DFT results

## zinc-blende GaAs (F-43m), Ir dopant on a Ga site, using elemental reference phases for the atomic chemical potentials
HSE06 results
remark: a hybrid suits this metal reservoir poorly; not checked against measurements
ΔH$_f$ (E$_F$ = E$_{VBM}$ + E$_g$/2): 2.29 eV
thermodynamically stable charge state at E$_F$ = E$_{VBM}$ + E$_g$/2: 0.00 e
formation energy at the VBM for charge state +2: 1.79 eV
formation energy at the VBM for charge state +1: 1.82 eV
formation energy at the VBM for charge state 0: 2.29 eV
formation energy at the VBM for charge state -1: 3.29 eV

## low-density a-InGaZnO$_4$ (ρ = 5.24 g/cm³), Zn atom (bonded to 4 O; 3.15 Å from the defect) at interstitial H (charge +1; as a hydroxyl; nearest metals Ga at 2.3 Å, Zn at 2.6 Å, In at 2.6 Å, Zn at 3.1 Å and Zn at 3.4 Å)
HSE06 on r2SCAN geometries results
remark: such values missed their lab check; a learned potential made the glass
⁶⁷Zn C_Q: -21.1 MHz

## amorphous SiO$_2$ with an areal OH density of 4.1 groups/nm², reaction O-H* + SiMe2(NMe2)2 → O-SiMe(NMe2)2* + CH4 (first ligand exchange), surface cell area 1.45 nm²
r2SCAN+rVV10 results
remark: one patch of a glass that a learned potential made
zero-point energy correction to the adsorption energy before reaction: 0.00 eV
ZPE contribution to the overall reaction energy, with reactants and products both at infinite separation: -0.04 eV

## SnPb$_3$Zr$_5$ (P6$_3$/mcm), r²SCAN geometry
LAK results
ballistic conductance per unit area across the (0001) plane: 0.415 ×10¹⁵ S/m²
ballistic conductance per unit area across the (10-10) plane: 0.253 ×10¹⁵ S/m²
ballistic conductance per unit area across the (11-20) plane: 0.254 ×10¹⁵ S/m²
ballistic conductance per unit area across the (10-11) plane: 0.375 ×10¹⁵ S/m²

## gas-phase reaction SiH3(tBu) → SiH2 + isobutane
transition-state theory on r2SCAN-D4//PBE0-D3(BJ) results
remark: not checked against measurements
log10 k∞ (s⁻¹) at 200 °C: -15.5
log10 k∞ (s⁻¹) at 300 °C: -10.3
log10 k∞ (s⁻¹) at 400 °C: -6.7

## isolated slab with 8 metal-atom layers built from bulk P42/nmc ZrO$_2$ in the (100) orientation, indexing cell: 3.6 × 3.6 × 5.2 Å, surface substitution: O → 2 F, count on each face: 3 per 37 Å² cell
r2SCAN+rVV10 results
remark: not checked against measurements; it may have no barrier to the lower form; only metastable
bulk-referenced out-of-plane strain between cation planes 7 and 8 (labeled from the higher-vacuum-level side): -4.4 %

## aqueous conversion of [Ga(C3H7NO2)(OH)(H2O)4]²⁺ (octahedral, singlet, ligand bound by 1 carboxyl O, protonated at amine N) to [Ga(C3H6NO2)(H2O)4]²⁺ (octahedral, singlet, ligand bound by 1 amine N and 1 carboxyl O), balanced by liquid water; ligand, in any protonation state: β-alaninate
ωB97M-V/SMD//B3LYP-D4 with no outer waters results
remark: not checked against measurements
standard-state Gibbs free energy change (25 °C): 2.7 kJ/mol

## aqueous complex formation ([Co(H$_2$O)$_6$]^2+ + C$_3$H$_6$NO$_2$^- = [Co(C$_3$H$_6$NO$_2$)(H$_2$O)$_4$]^+ + 2 H$_2$O), ligand, in any protonation state: β-alaninate
ωB97M-V/SMD//B3LYP-D4 with no outer waters results
remark: this method missed its lab check; the method's mean absolute error on like measurements is 8.1 log units
log10 of the stability constant at 25 °C: 12.7
standard Gibbs free energy of reaction at 25 °C: -72.4 kJ/mol

## surface reaction Ta(NH)I(ads) → Ta(HI)N(ads) on N-terminated ε-TaN(10-11)
RPBE//rev-vdW-DF2 results
remark: this method puts whole depositions too far uphill
ΔE$_{rxn}$ (species adsorbed separately): 2.33 eV

## amorphous In-Ga oxide (In:Ga = 3:1), O atom (bonded to 3 In and 1 Ga at 1.89 to 2.27 Å), defect-free, quenched sample 1
HSE06 on r2SCAN geometries results
remark: such values missed their lab check; a learned potential made the glass
¹⁷O C_Q: 2.96 MHz

## gas-phase ion-pair dissociation e⁻ + IrH(PF$_3$) → Ir(PF$_3$)⁺ + H⁻ + e⁻
ωB97M-V//ωB97X-D3(BJ) results
remark: not checked against measurements; unsure, as CCSD(T) disagrees; includes a large, rough spin-orbit shift
thermodynamic threshold energy at 0 K: 10.08 eV

## gas-phase reaction ZnMe(NCO) → ZnMe + NCO
a collision-limit estimate on ωB97M-V//PBE0-D3(BJ) results
remark: not checked against measurements
log10 k$_∞$ (s⁻¹), upper bound, 200 °C: -31.4
log10 k$_∞$ (s⁻¹), upper bound, 300 °C: -22.8
log10 k$_∞$ (s⁻¹), upper bound, 400 °C: -16.8